B2GP-PLYP-D3(BJ)//ωB97X-D3(BJ) run on gas-phase DEA reaction CHFBr2 + e⁻ → CFBr2⁻ + H (remark: not checked against measurements) finished: thermodynamic threshold energy at 0 K = 1.75 eV
rev-vdW-DF2 run on adsorbed SiIOH on Si-terminated Mo3Si(110) finished: q_Bader(ads) = -0.15 e, change in work function due to adsorption of one adsorbate per 1.35 nm² = -0.18 eV, highest harmonic vibrational frequency of the adsorbate = 3707 1/cm
r2SCAN run on Σ15 (5-12)[11-2] symmetric tilt grain boundary in fcc Ag finished: radius of the largest interstitial hole, to the nearest nucleus = 2.45 Å
ωB97M-V//ωB97X-D3(BJ) run on gaseous NbEtCl3, name: trichloro(ethyl)niobium (remark: not checked against measurements) finished: adiabatic ionization energy = 7.34 eV
r2SCAN run on fluorite CoSi2 Σ17 (1 -5 5)/(-7 -1 1) asymmetric 61.9° grain boundary doped with interstitial carbon, site ranked 14 of 107 from the most stable by a learned potential, 0.99 solute atoms per nm² (remark: not checked against measurements) finished: solute segregation energy with respect to its preferred site in bulk CoSi2 (negative = favourable) = -0.42 eV
r2SCAN with semicore states run on a-InGaZnO4 model prepared by cooling at 3 K/ps, Zn atom (bonded to 4 O at 1.86 to 2.10 Å), defect-free, quenched sample 8 (remark: such values missed their lab check; a learned potential made the glass) finished: ⁶⁷Zn quadrupole coupling constant (C_Q) = -30.8 MHz
transition-state theory on r2SCAN+rVV10 run on bare (0001) face of ruthenium, tetrakis(tert-butoxo)hafnium adsorbed on a full inhibitor layer of acetic acid (bound by AcOH → C2H3O2* + ½ H2; 7.6 per nm²), 1.57 nm² cell, gas at 10 Pa (remark: not checked against measurements; with estimated vibrations) finished: log10 θ_mol,eq (fractional, non-reactive) at 250 °C = -10.7
r2SCAN+rVV10 run on one Ni atom on free-standing pristine monolayer 1T-HfS2, where it lands finished: Bader charge on the Ni atom = 0.25 e, Hirshfeld atomic spin moment, Ni = 0.00 μ_B, total magnetization = 0 μ_B, shortest Ni–S distance d_min = 2.16 Å, shortest Ni–Hf distance d_min = 2.77 Å
r2SCAN+rVV10 run on H2S adsorbed on an α-cristobalite SiO2(101) slab carrying 4.9 NH2 per nm², coverage 0.61 per nm², intact (remark: the surface is metastable, as it has a lower form) finished: surface deformation energy = 0.05 eV, E(adsorbate in adsorbed geometry) − E(relaxed free adsorbate) = 0.01 eV, interaction energy (E_int) of the distorted fragments, adsorbate and surface = -0.52 eV, E_ads,nl (nonlocal dispersion part of the adsorption energy) = -0.13 eV, ΔZPE of adsorption = 0.06 eV, highest harmonic wavenumber of the adsorbate = 2670 1/cm
a collision-limit estimate on CCSD(T)//PBE0-D3(BJ) with Lindemann falloff run on gas-phase reaction Ti(N(CH3)2)2Cl2 → Ti(CH3NCH2)(N(CH3)2)Cl2 + H (remark: not checked against measurements) finished: decadic logarithm of the maximum rate coefficient in s⁻¹ at 300 °C in 100 Pa of N2 = -14.6
HSE06+rVV10 on r2SCAN+rVV10 geometries run on single Li atom on free-standing monolayer 1H-MoS2 with a single Mo vacancy (remark: the same calculation in r2SCAN+rVV10 missed its lab check) finished: −ΔE_ads at the most stable site, relative to the free atom = 4.78 eV, E_TS − E_free atom for penetration through the sheet = -4.11 eV, most favorable site energy, adatom on the perfect sheet as reference = -2.85 eV, E_TS for penetration vs. adatom on the pristine sheet = -2.18 eV
r2SCAN run on beta-Ga2O3 (C2/m, #12), P on the O site, threefold (two tetrahedral Ga neighbors) O site, charge +1, P relaxed off the site finished: minimum principal value of the onsite force-constant tensor Φ_ii of the phosphorus atom = 22.8 eV/Å², middle eigenvalue of the on-site force-constant matrix of P = 23.6 eV/Å², on-site IFC of P (stiffest axis) = 26.3 eV/Å²
LC-ωPBE-D3(BJ)/SMD//B3LYP-D4 run on NH3-induced splitting of Si(GeH3)(OH)2-GeH3 (SiGe model cluster) at its Si–Ge bond under aqueous conditions, 3 further explicit waters, etchant at 1 mol/L, associative path (remark: this method missed its lab check; in ωB97M-V/SMD it lies below a neighboring minimum, so is no barrier from that side; the vibrations don't confirm a saddle) finished: Gibbs free energy of TS2 (Si–Ge bond cleavage) relative to the separated reactants at 25 °C = 86.1 kJ/mol
ωB97M-V//ωB97X-D3(BJ) run on gas-phase dissociation C6H5Cl → C6H4Cl (SMILES Clc1[c]cccc1) + H, parent molecule: chlorobenzene (remark: not checked against measurements) finished: bond dissociation energy (BDE) at 0 K = 4.91 eV
PBE0-D3(BJ) run on gaseous Co(CO)2(NO)(thf), thf: tetrahydrofuran finished: electric dipole moment = 5.54 D, E_HOMO = -5.86 eV, calculated HOMO-LUMO energy gap = 4.27 eV, zero-point vibrational correction = 374.0 kJ/mol, S⦵(298 K) = 506 J/(mol K), harmonic wavenumber of the most intense infrared absorption = 2086 1/cm
ωB97M-V//PBE0-D3(BJ) run on gas-phase reaction Zr(N(CH3)2)3Cp → Zr(N(CH3)2)2Cp + N(CH3)2 (remark: not checked against measurements) finished: reaction enthalpy at 298 K = 345.2 kJ/mol
r2SCAN run on As-doped 3C-SiC (F-43m, 7.6×10²⁰ cm⁻³, 1.56% of C sites substituted), periodic array of neutral dopants, at the undoped r2SCAN lattice, no spin-orbit coupling (remark: the same calculation in HSE06 missed its lab check) finished: optical effective mass of the undoped host in the rigid-band approximation at the same electron concentration = 0.343 m_0, rigid-band unscreened plasma energy of the pristine host at equal electron density = 1.74 eV
ωB97M-V/SMD//B3LYP-D4 run on oxidation of the Ge–Si bond in the SiGe cluster model Ge(SiH3)(OH)2-SiH3 by H2O2 in aqueous solution, 6 further explicit waters, etchant at 1 mol/L, multistep oxidation (remark: this method missed its lab check) finished: reactant-complex free energy at 25 °C, referenced to the free reactants = 16.3 kJ/mol, free energy of TS1 with respect to the isolated reactants at 25 °C (Si–O formation with 3 H transfers) = 82.3 kJ/mol, ΔG(IM1) vs. separated reactants (bond intact, 25 °C) = 38.1 kJ/mol, G_rel of Int2 (bond cleaved without replacement, T = 25 °C, isolated reactants as zero) = 26.7 kJ/mol, Gibbs energy of the third transition state relative to the separated reactants (Ge-O forms, O-O breaks and 2 H transfers, 25 °C) = 75.8 kJ/mol, free energy of the product complex with respect to the isolated reactants at 25 °C = -439.1 kJ/mol
r2SCAN+rVV10 run on wurtzite Al0.83Sc0.17N with La on 4.17% of the cation sites, stress-free, one quasi-random Al38Sc8La2N48 cell (remark: this method missed its lab check) finished: thickness-mode electromechanical coupling coefficient kt² = 10.0 %
r2SCAN on r2SCAN+rVV10 geometries run on adsorbate-free Ir (111) facet, surface Ir atom (bonded to 9 Ir, and to C of the adsorbate; 0.2 Å above the adsorbate-free surface's top heavy atom; one of 2 alike) beside the adsorbed product of the step ZnEt* → Zn* + Et* (earlier: ZnEt2 dissociates at its bond to Et), coverage 0.98 per nm² (remark: the product may have lower forms) finished: net Bader charge of the iridium atom in the ground state = 0.07 e, Bader charge of Ir with the core hole (hole charge included) = -0.11 e
r2SCAN+rVV10 run on one Xe atom on free-standing monolayer h-BN with a ten-atom hole (two fused rings) whose 8 rim atoms each carry one H, the relaxed defect's two sides differ, and one is called the upper, at the transition state for passing through finished: strain energy of the sheet = 0.44 eV, total spin moment M_s = 0.00 μ_B
PBEsol ΔSCF on r2SCAN+rVV10 geometries run on clean TiN(100) surface, C atom (bonded to 3 H and C; 4.3 Å above the adsorbate-free surface's top heavy atom) of intact adsorbed tBuCOOH, coverage 0.86 per nm² (remark: its lab check passed, but had no case like this; at best metastable, as a reacted form is lower; the hole is probably overscreened in this small cell; a charge-transfer final state, so the main line may lie higher) finished: E_B(C 1s) (E_F = 0, calibrated to one experimental line) = 285.96 eV
rev-vdW-DF2//r2SCAN+rVV10 run on bare (110) face of molybdenum, reaction AlEt3 → C6H14Al* + H* (by C-H scission; AlEt3 = triethylaluminium), 1.12 nm² cell (remark: not checked against measurements) finished: ΔE_rxn (separated reactants → adsorbed products, surface annealed) = -3.16 eV
HSE06 run on an O vacancy in amorphous Ga-Zn oxide (Ga:Zn = 2:1), 168-atom sample no. 1, Fermi level at the conduction band minimum, against ½O2 (remark: a learned potential made the glass; not checked against measurements) finished: formation energy of the most stable site plus percolation barrier for migration, charge +2 = 5.17 eV
r2SCAN+rVV10 run on initially bare Ni(100), after adsorbing 12.5 N per nm², reaction 1/2 N2(g) → N(surface), 0.96 nm² cell (remark: this method missed its lab check; a lower structure may exist; a rebuilt layer, which a real surface needn't reach; its electronic state is in doubt; the slab may be too thin) finished: coverage-averaged reaction energy, 0 → this coverage = -0.52 eV, average ΔE of reaction over the coverage range from 8.3 per nm² to the present coverage = 0.49 eV
scalar-relativistic CCSD(T) run on titanium–niobium neutral-atom pair in isolation, lowest electronic state found, relative to the separate atoms (remark: not checked against measurements) finished: interaction energy at a separation of 1.5 Å = 4.705 eV, interaction energy at a separation of 1.6 Å = 1.173 eV
ωB97M-V//ωB97X-D3(BJ) run on gas-phase dissociative electron attachment e⁻ + Me2S → SMe⁻ + CH3, parent molecule: dimethyl sulfide (remark: not checked against measurements) finished: thermodynamic threshold energy at 0 K = 1.32 eV
ωB97X-D3(BJ) run on transition state for the gas-phase silylation reaction SiF4 + Si2H6 → SiH3SiF3 + SiH3F, singlet path finished: magnitude of the imaginary vibrational frequency = 262 1/cm, internuclear distance R(Si–Si) of the extra bond between the two reacting species = 2.69 Å, Si-Si Mayer index, additional bond between the reaction partners = 0.28, Hirshfeld fragment charge (first reactant) = -0.21 e
rev-vdW-DF2 run on N(CH3)3 transfer from adsorbed Al(N(CH3)3) to the Al-terminated Al3Ti(110) surface leaving an adsorbed Al atom (remark: this method puts whole depositions too far uphill) finished: ΔE of reaction with adsorbates at infinite separation = -0.16 eV
HSE06 run on monoclinic HfO2, Co interstitial, net spin 1 μB at charge -2 and 0 μB at charge -3 (remark: one charge is never the lowest (negative U); may be a broken-symmetry spin state; the host also self-traps holes; such energies were too low in their lab check) finished: vertical emission energy for radiative hole capture at charge state -3 = 4.58 eV
PBE0-D3(BJ)//ωB97X-D3(BJ) run on gas-phase ion-pair dissociation e⁻ + SiOClBr → SiOCl⁺ + Br⁻ + e⁻ (remark: not checked against measurements) finished: thermodynamic threshold energy at 0 K = 9.74 eV
ωB97M-V//PBE0-D3(BJ) run on gas-phase reaction As(iPr)3 → AsH(iPr)2 + propene (remark: not checked against measurements) finished: reaction enthalpy at 298 K = 88.4 kJ/mol, Δ_rG (298 K, 1 bar) = 33 kJ/mol, Δ_rG (500 K, 1 bar) = -6 kJ/mol, Δ_rG (700 K, 1 bar) = -43 kJ/mol